Computed values

| Crystal | Space group | Case | Functional | Remark | Result |
|---|---|---|---|---|---|
| B-O5Ta2 | - | iridium at the tantalum position, 1 out of 8 | vdW-DF2 | - | total magnetic moment per cell 2 μ_B; maximum spin magnetic moment on a single atom 0.945 μ_B |
| tetragonal O3SrTi | I4/mcm, No. 140 | lutetium at the titanium position, 1 out of 8 | hybrid DFT (HSE06) | doubtful | total magnetic moment per cell 1 μ_B |
| GdO2 | C2/m, No. 12 | nitrogen at the oxygen position (4-fold site), 1 out of 16 | DFT (PBEsol) | - | total magnetic moment per cell 55 μ_B; maximum spin magnetic moment on a single atom 6.847 μ_B |
| Ag6GeSO8 | I41/amd | Mo substituting for Ag (5-fold site), 1 in 12 | EV93 | - | total magnetic moment per cell 0.998 μ_B; maximum spin magnetic moment on a single atom 0.727 μ_B |
| Nb2C | P-3m1 | Mn substituting for Nb, 1 in 18 | BLYP | doubtful | total magnetic moment per cell 1.99 μ_B |
| ilmenite LiNbO3 | - | cobalt at the lithium position, 12.5% Co doping | PBEsol+U | - | total magnetic moment per cell 2 μ_B; maximum spin magnetic moment on a single atom 2.192 μ_B |
| GeO8S2 | C2/m, No. 12 | neutral interstitial lithium atom, supercell of 33 atoms | rVV10 | - | total magnetic moment per cell 1 μ_B; maximum spin magnetic moment on a single atom 0.270 μ_B |
| ordered Hg0.125Zn0.875S0.5Te0.5 | P3m1, No. 156 | arsenic at the tellurium position (site 4 of 4), 1 out of 12 | DFT (PBEsol) | doubtful | total magnetic moment per cell 0.190 μ_B; maximum spin magnetic moment on a single atom 0.027 μ_B |
| ordered CuGa0.5Al0.5O2 | Pmma, No. 51 | neutral antisite copper on the gallium sublattice, supercell of 32 atoms | DFT (PBEsol) | doubtful: the moment doesn't fit the electron count, so bands are partly filled on this k-mesh | total magnetic moment per cell 1.827 μ_B; maximum spin magnetic moment on a single atom 0.765 μ_B |
| ordered W0.4Mo0.6S1.8Se0.2 | - | nitrogen at the sulfur position (site 8 of 9) in a sheet, 5.56% N doping | r2SCAN+D3(BJ)-ATM | doubtful | total magnetic moment per cell 0.333 μ_B; maximum spin magnetic moment on a single atom 0.075 μ_B |
| MgPb3S6Sn2 | P3m1, No. 156 | chlorine at the sulfur position (site 6 of 6), 1 out of 18 | DFT (PBEsol) | doubtful: the moment doesn't fit the electron count, so bands are partly filled on this k-mesh | total magnetic moment per cell 0.618 μ_B; maximum spin magnetic moment on a single atom 0.023 μ_B |
| CuInO6Si2 | R3, No. 146 | boron at the silicon position (site 1 of 2), 1 out of 8 | PBEsol+SOC | - | total magnetic moment per cell 0.992 μ_B; maximum spin magnetic moment on a single atom 0.313 μ_B; largest magnitude of the atomic orbital moment μL 0.099 μ_B |